First-principles data

Q: What does rev-vdW-DF2 give for Ge2SbAlTe5 (P3m1, No. 156) (under 1 GPa pressure) (remark: doubtful)?
A: The longest distance from Ge to its first shell of neighbours is 3.019 Å.

Q: What does SevenNet-0 (machine-learned potential) give for an isolated sheet of BO2N (uniaxial strain εyy = +0.5%, y in-plane and ⊥ shortest lattice vector) (remark: without LO-TO splitting)?
A: The top optical phonon is 1041 cm⁻¹.

Task: estimate the MACE-MPA-0 (machine-learned potential) result for TaNiAl2 (I-4m2) (-4.5% uniaxial strain along [001], other dimensions held).
Answer: energy relative to the unstrained cell 18.39 meV/atom and uniaxial stress, positive in tension -9.099 GPa

Task: estimate the PET-MAD-S 1.6+D3(BJ) (machine-learned potential) result for SnSiGe2 (P3m1, No. 156).
Answer: volume 24.8 Å³ per atom